DFT results

Crystal  Symmetry  System  Functional  Remark  Result
CoAg4Cu3 intermetallic  #156  palladium substituting for silver (next to 9 Ag and 3 Cu), 25% Pd-doped  DFT-LDA  -  density of states within about 0.4 eV of the Fermi level 0.591 states/eV per atom; spin polarisation near the Fermi level -40.98 %; net spin moment of the cell 1.62 μB; largest spin moment on one atom 1.679 μB
lanthanum iridium antimonide (La5Ir2Sb)  #69  neutral lanthanum vacancy (3-fold site), 32-atom simulation cell  HSE06 hybrid DFT  -  density of states within about 0.4 eV of the Fermi level 0.725 states/eV per atom
CoIn2 intermetallic  #70  -  HISS  -  density of states within about 0.4 eV of the Fermi level 0.412 states/eV per atom
Ge6SiC  #1  neutral germanium vacancy (site 1 of 6), 32-atom simulation cell  HSE06 hybrid DFT  -  density of states within about 0.4 eV of the Fermi level 0.152 states/eV per atom
BaCaIrGa intermetallic  #160  neutral calcium-on-barium antisite defect, 28-atom simulation cell  r2SCAN+SOC  -  density of states within about 0.4 eV of the Fermi level 0.745 states/eV per atom
vanadium phosphide (V5P3)  #193  -  DFT-LDA  -  density of states within about 0.4 eV of the Fermi level 0.908 states/eV per atom
Sr3Ag8In3 intermetallic  #12  neutral silver vacancy (6-fold site), 28-atom simulation cell  r2SCAN+D3(BJ)-ATM  -  density of states within about 0.4 eV of the Fermi level 0.438 states/eV per atom
La6BiSb3Te2  P-1  neutral Te vacancy, 36-atom cell  r2SCAN+SOC  -  density of states within about 0.4 eV of the Fermi level 0.450 states/eV per atom
barium titanium rhodium phosphide (BaTiRhP2)  #119  neutral titanium-on-rhodium antisite defect, 25-atom simulation cell  OFR2  doubtful: the average over energy may be far from the value at the Fermi level itself, and can even change the other way  density of states within about 0.4 eV of the Fermi level 0.469 states/eV per atom
δ-Pd2Al3  P-3m1  -  r2SCAN meta-GGA  -  density of states within about 0.4 eV of the Fermi level 0.224 states/eV per atom
Sc12InAl3 intermetallic  #123  cadmium substituting for aluminum (site 2 of 2), site fraction 1/6  HISS  -  density of states within about 0.4 eV of the Fermi level 1.051 states/eV per atom
Nb9Mo7  Pm-3m  Hf substituting for Nb (next to 7 Mo and 1 Nb), 1 in 18  r2SCAN meta-GGA  -  density of states within about 0.4 eV of the Fermi level 0.828 states/eV per atom
barium iridium oxide (Ba2Ir3O9)  #197  cobalt substituting for iridium, site fraction 1/6  DFT-LDA  -  density of states within about 0.4 eV of the Fermi level 0.666 states/eV per atom; spin polarisation near the Fermi level -0.45 %; net spin moment of the cell 0.120 μB; largest spin moment on one atom 0.063 μB
CaAuBi  Cmc21  -  HSE06 hybrid DFT  -  density of states within about 0.4 eV of the Fermi level 0.105 states/eV per atom
HfTa2Pt2S10  P-1  neutral Hf interstitial, 30-atom cell  r2SCAN+D3(BJ)+SOC  -  density of states within about 0.4 eV of the Fermi level 0.257 states/eV per atom
zirconium aluminum antimonide (Zr5AlSb3)  #193  -  vdW-DF2  -  density of states within about 0.4 eV of the Fermi level 0.492 states/eV per atom
ScV4Al8  I4/mmm  Zn substituting for Al (10-fold site), 1 in 16  DFT (PBEsol)  doubtful: it relaxed to a cell whose proportions differ from the given one's by over 8%  density of states within about 0.4 eV of the Fermi level 0.754 states/eV per atom
MgY2CoC  P4/mmm  Pd substituting for Co, 25% Pd  HISS  -  density of states within about 0.4 eV of the Fermi level 0.421 states/eV per atom
ScTiIr  P31m  Hf substituting for Ti, 1 in 9  HSE06 hybrid DFT  -  density of states within about 0.4 eV of the Fermi level 0.720 states/eV per atom
La3Rh4Ga2 intermetallic  #12  neutral rhodium-on-gallium antisite defect, 27-atom simulation cell  r2SCAN+SOC  -  density of states within about 0.4 eV of the Fermi level 0.608 states/eV per atom
CaPdPtGe2  Cmme  As substituting for Ge (5-fold site), 1 in 12  r2SCAN meta-GGA  -  density of states within about 0.4 eV of the Fermi level 0.440 states/eV per atom
Ni2Cu13 intermetallic  #2  neutral copper-on-nickel antisite defect, 30-atom simulation cell  HSE06 hybrid DFT  -  density of states within about 0.4 eV of the Fermi level 0.246 states/eV per atom
CrPtPdNi intermetallic  #22  manganese substituting for chromium, site fraction 1/8  r2SCAN meta-GGA  doubtful  density of states within about 0.4 eV of the Fermi level 0.907 states/eV per atom; spin polarisation near the Fermi level -1.36 %; net spin moment of the cell 1.058 μB; largest spin moment on one atom 3.903 μB
Ag2GaAl4  R-3m  -  r2SCAN+SOC  -  density of states within about 0.4 eV of the Fermi level 0.295 states/eV per atom
V3Mo4 intermetallic  #148  chromium substituting for molybdenum (next to 2 Mo and 6 V), site fraction 1/16  DFT (PBEsol)  -  density of states within about 0.4 eV of the Fermi level 0.736 states/eV per atom
Ba2SrPd9 intermetallic  #12  neutral palladium interstitial, 36-atom simulation cell  HISS  doubtful: the average over energy may be far from the value at the Fermi level itself, and can even change the other way  density of states within about 0.4 eV of the Fermi level 0.464 states/eV per atom
uranium nickel phosphide (UNi2P2)  #139  zinc substituting for nickel, site fraction 1/10  DFT (PBEsol)  -  density of states within about 0.4 eV of the Fermi level 1.287 states/eV per atom; spin polarisation near the Fermi level 36.52 %; net spin moment of the cell 7.124 μB; largest spin moment on one atom 1.256 μB
Hf4GaSnN2  P-6m2  Nb substituting for Hf (site 2 of 2), 1 in 16  r2SCAN meta-GGA  -  density of states within about 0.4 eV of the Fermi level 0.357 states/eV per atom
Ta2Mo2S3Se5  #156  neutral tantalum vacancy (next to 3 S and 3 Se), 36-atom simulation cell  optB88-vdW  -  density of states within about 0.4 eV of the Fermi level 0.299 states/eV per atom
Y6Bi2Sb3Te  #2  indium substituting for antimony (site 1 of 2), site fraction 1/9  r2SCAN+SOC  -  density of states within about 0.4 eV of the Fermi level 0.219 states/eV per atom
U3Fe2PtGa3  P3  -  MS1  doubtful  density of states within about 0.4 eV of the Fermi level 1.396 states/eV per atom; spin polarisation near the Fermi level 50.30 %; largest spin moment on one atom 1.603 μB
Mg6InGa5 intermetallic  #12  -  r2SCAN meta-GGA  -  density of states within about 0.4 eV of the Fermi level 0.323 states/eV per atom